Computed values

When LaTiSiO5 (space group C2/c) is calculated with r2SCAN+U, the net moment is 0.00 μB per atom.